DFT results

Q: What does optB88-vdW give for neutral interstitial N (Nᵢ) in rhombohedral ordered Sc₀.₄In₀.₄Ga₀.₂N in R3m, rhombohedral (30-site supercell)?
A: The total spin moment ms of the cell is 1 Bohr magnetons and the maximum spin magnetic moment on a single atom is 0.202 Bohr magnetons.

Task: estimate the DFT (PBE) result for As replacing O (AsO) (site 3 of 6) in orthorhombic ordered Ta₁.₅Nb₀.₅O₅ in Amm2, orthorhombic (on 1 of 20 sublattice sites).
Answer: total spin moment ms of the cell 1 Bohr magnetons and maximum spin magnetic moment on a single atom 0.350 Bohr magnetons

Q: What does DFT (LDA) give for Ga replacing Zn (GaZn) in sphalerite ZnSe (on 1 of 16 sublattice sites) (remark: doubtful)?
A: The total spin moment ms of the cell is 0.920 Bohr magnetons.

Q: What does DFT (PBEsol) give for a neutral As vacancy defect (VAs) (site 2 of 2) in orthorhombic ordered AlP₀.₂₅As₀.₇₅ in Amm2, orthorhombic (32-site supercell) (remark: doubtful: the moment doesn't fit the electron count, so bands are partly filled on this k-mesh)?
A: The total spin moment ms of the cell is 0.556 Bohr magnetons and the maximum spin magnetic moment on a single atom is 0.048 Bohr magnetons.

Q: What does DFT (PBE) give for neutral La on the Rb site (LaRb) in rhombohedral RbLaS₂ in R3̄m, rhombohedral (28-atom supercell at -2% (0001) epitaxial strain) (remark: doubtful)?
A: The total spin moment ms of the cell is 0.495 Bohr magnetons and the maximum spin magnetic moment on a single atom is 0.079 Bohr magnetons.

Q: What does HSEsol give for Cd substituting for Sn in Ba2Sn in Pnma (1 in 8)?
A: The total spin moment ms of the cell is 2 Bohr magnetons and the maximum spin magnetic moment on a single atom is 0.148 Bohr magnetons.

Task: estimate the DFT (PBEsol) result for Sr replacing K (SrK) (site 2 of 2) in triclinic K₂MoO₄ in P1̄, triclinic (on 1 of 8 sublattice sites) (remark: doubtful: the moment doesn't fit the electron count, so bands are partly filled on this k-mesh).
Answer: total spin moment ms of the cell 0.804 Bohr magnetons and maximum spin magnetic moment on a single atom 0.258 Bohr magnetons

Task: estimate the hybrid DFT (HSE06) result for a neutral O vacancy defect (Va_{O}) (3-fold site) in monoclinic Mn₂V₂O₇ in C2/m, monoclinic (33-site supercell).
Answer: total spin moment ms of the cell 32 Bohr magnetons and maximum spin magnetic moment on a single atom 4.000 Bohr magnetons

Task: estimate the DFT (r2SCAN) result for a neutral N vacancy defect (VN) (next to 1 In and 5 Sc) in orthorhombic ordered Sc₀.₇₅In₀.₂₅N in Cmmm, orthorhombic (32-site supercell) (remark: doubtful).
Answer: total spin moment ms of the cell 0.373 Bohr magnetons and maximum spin magnetic moment on a single atom 0.037 Bohr magnetons

Q: What does DFT (PBEsol) give for a neutral Ba vacancy defect (VBa) in monoclinic Ba₂SrHf₃O₉ in P2/m, monoclinic (30-site supercell) (remark: doubtful: the moment doesn't fit the electron count, so bands are partly filled on this k-mesh)?
A: The total spin moment ms of the cell is 0.893 Bohr magnetons and the maximum spin magnetic moment on a single atom is 0.064 Bohr magnetons.

Q: What does DFT (PBE) give for a neutral Fe vacancy defect (VFe) in trigonal NbFeB in P31m, trigonal (27-site supercell) (remark: doubtful)?
A: The total spin moment ms of the cell is 3.657 Bohr magnetons.

Q: What does DFT (PBEsol) give for a neutral B vacancy defect (VB) (next to 4 P) in tetragonal B₃P₂As in I4̄m2, tetragonal (30-site supercell) (remark: doubtful: the moment doesn't fit the electron count, so bands are partly filled on this k-mesh)?
A: The total spin moment ms of the cell is 0.653 Bohr magnetons and the maximum spin magnetic moment on a single atom is 0.050 Bohr magnetons.

Task: estimate the DFT (PBE) result for C replacing N (CN) (site 3 of 8) in monoclinic GeSi₂N₄ in Pm, monoclinic (6.25% C substitution).
Answer: total spin moment ms of the cell 1 Bohr magnetons and maximum spin magnetic moment on a single atom 0.356 Bohr magnetons

Q: What does PBEsol+D3(BJ) give for S replacing N (SN) in rhombohedral CsLaNF in R3m, rhombohedral (on 1 of 7 sublattice sites) (remark: doubtful)?
A: The total spin moment ms of the cell is 0.488 Bohr magnetons and the maximum spin magnetic moment on a single atom is 0.013 Bohr magnetons.

Task: estimate the DFT (r2SCAN) result for a neutral Al vacancy (site 1 of 4) in InGaAl4N6 in Cm (24-atom cell).
Answer: total spin moment ms of the cell 3 Bohr magnetons and maximum spin magnetic moment on a single atom 0.535 Bohr magnetons

Task: estimate the DFT (PBEsol) result for a neutral Na vacancy defect (VNa) in ferruccite (NaBF₄) in Cmcm, orthorhombic (36-site supercell) (remark: doubtful).
Answer: total spin moment ms of the cell 0.308 Bohr magnetons and maximum spin magnetic moment on a single atom 0.074 Bohr magnetons